First-principles data

DFT-r2SCAN run on rubidium tungsten bromide Rb2WBr6 [Fm-3m, No. 225], (111) surface, 11.9 Å thick film finished: ⟨dNN⟩ = 2.774 Å, extent of the slab's atomic coordinates along the surface normal = 9.009 Å, shortest interatomic distance = 2.528 Å
DFT-HSE06 run on Be2ZnTe3 [Cc], (010) surface, 6.1 Å film finished: ⟨dNN⟩ = 2.415 Å, extent of the slab's atomic coordinates along the surface normal = 4.282 Å, shortest interatomic distance = 2.355 Å
DFT-HSE06 run on Pb4SnSe2Te3 [Imm2], (100) surface, 8.9 Å film finished: ⟨dNN⟩ = 2.904 Å, extent of the slab's atomic coordinates along the surface normal = 7.073 Å, shortest interatomic distance = 2.729 Å
DFT-r2SCAN run on (11-20) Ta3TiC2Sn2 surface [P3m1, No. 156], 8.0 Å thick film finished: ⟨dNN⟩ = 2.304 Å, extent of the slab's atomic coordinates along the surface normal = 6.976 Å, shortest interatomic distance = 2.068 Å
DFT-HSE06 run on rubidium telluride Rb2Te5 [C2/m, No. 12], (001) surface, 5.1 Å thick film finished: ⟨dNN⟩ = 3.060 Å, extent of the slab's atomic coordinates along the surface normal = 3.343 Å, shortest interatomic distance = 2.767 Å
DFT-r2SCAN run on lutetium bismuth oxide Lu2BiO2 [I4/mmm, No. 139], (101) surface, 7.2 Å thick film finished: ⟨dNN⟩ = 2.333 Å, extent of the slab's atomic coordinates along the surface normal = 5.799 Å, shortest interatomic distance = 2.058 Å
DFT-r2SCAN run on (110) intermetallic La2AuCu surface [Pmn21, No. 31], 7.9 Å thick film finished: ⟨dNN⟩ = 2.883 Å, extent of the slab's atomic coordinates along the surface normal = 6.967 Å, shortest interatomic distance = 2.654 Å
DFT-PBEsol run on (110) intermetallic FePdAl2 surface [P4/mmm, No. 123], 6.2 Å thick film finished: ⟨dNN⟩ = 2.493 Å, extent of the slab's atomic coordinates along the surface normal = 4.354 Å, shortest interatomic distance = 2.418 Å
DFT-r2SCAN run on (0001) intermetallic La2Y3 surface [R-3m, No. 166], 14.5 Å thick film finished: ⟨dNN⟩ = 3.510 Å, extent of the slab's atomic coordinates along the surface normal = 11.54 Å, shortest interatomic distance = 3.469 Å
r2SCAN+rVV10 run on MoSTe [Imm2, No. 44], two-dimensional crystal, 1-layer finished: ⟨dNN⟩ = 2.506 Å, z_max − z_min of the atomic positions = 3.689 Å, lattice parameter a = 3.355 Å, length of lattice vector b = 5.773 Å
DFT-r2SCAN run on (010) intermetallic Hf5ZrRu6 surface [Cmmm, No. 65], 6.8 Å thick film finished: ⟨dNN⟩ = 2.743 Å, extent of the slab's atomic coordinates along the surface normal = 4.577 Å, shortest interatomic distance = 2.694 Å
rVV10 run on Sn3VSSe7 [Cm, No. 8], two-dimensional crystal, 1-layer finished: ⟨dNN⟩ = 2.621 Å, z_max − z_min of the atomic positions = 3.707 Å, lattice parameter a = 3.760 Å, length of lattice vector b = 13.36 Å
DFT-r2SCAN run on (110) intermetallic Ca2LaNi surface [P4mm, No. 99], 10.0 Å thick film finished: ⟨dNN⟩ = 2.956 Å, extent of the slab's atomic coordinates along the surface normal = 8.129 Å, shortest interatomic distance = 2.593 Å
DFT-r2SCAN run on MgLaYAg [P4mm], (110) surface, 5.3 Å film finished: ⟨dNN⟩ = 3.041 Å, extent of the slab's atomic coordinates along the surface normal = 3.531 Å, shortest interatomic distance = 2.868 Å
DFT-PBEsol run on NiAuSnSb, (11-20) film, about 10 Å thick (on the ordered crystal's own axes), with Ge for the outermost Sn finished: ⟨dNN⟩ = 2.526 Å, z_max − z_min of the atomic positions = 8.224 Å, shortest interatomic distance between a substituted site and the remainder of the film = 2.364 Å
DFT-r2SCAN run on FePt2Ni2 [R3m], (11-20) surface, 6.6 Å film finished: ⟨dNN⟩ = 2.480 Å, extent of the slab's atomic coordinates along the surface normal = 5.316 Å, shortest interatomic distance = 2.329 Å